Simulation summary

A film with its surfaces parallel to the (001) planes of RhNbO4 (about 13 Å thick (on the ordered crystal's own axes), with Se for the outermost O) was studied in HISS+SOC, where its computed smallest direct gap equals 1.490 eV.
Within HISS, rhombohedral UO2F2 (R-3m) is found to have a computed smallest direct gap of 6.419 eV and a hole mass (harmonic mean over directions) of 4.711 m_e.
The (010) surface of NaSr3Sb2H (Immm) (12.2 Å film) was studied in HISS+SOC, where its computed smallest direct gap equals 0.542 eV.
Within r2SCAN+D4, trigonal Na3InCl6(0001) surface (P-31c) (18.5 Å film) is found to have a computed smallest direct gap of 4.216 eV.
orthorhombic Cd3S2Te(010) surface (Fdd2) (12.8 Å film) was studied in HSE06 hybrid DFT, where its computed smallest direct gap equals 2.159 eV.
Within r2SCAN meta-GGA, the (100) surface of RbK2I3 (Immm) (10.0 Å film) is found to have a computed smallest direct gap of 4.149 eV.
The (010) surface of Al2BAs3 (Imm2) (11.4 Å film) was studied in GW (G₀W₀@r2SCAN), where its computed smallest direct gap equals 1.876 eV.
rhombohedral Mg2Cd2S3Te(11-20) surface (R3m) (4.2 Å film) was studied in HSE06 hybrid DFT, where its computed smallest direct gap equals 3.392 eV.
orthorhombic KTl2Br3 (Immm) was studied in r2SCAN meta-GGA, where its computed smallest direct gap equals 3.289 eV.
tetragonal BaAu2Si(110) surface (I4_1/amd) (3.8 Å film) was studied in LAK, where its computed smallest direct gap equals 0.483 eV.
trigonal TeAsCl (P3m1) was studied in HISS, where its computed smallest direct gap equals 1.952 eV and its hole mass (harmonic mean over directions) equals 0.828 m_e.
Within HSE06@PBE, a sheet of PbSnTe2 (Amm2) (1 layer) is found to have a computed smallest direct gap of 1.197 eV.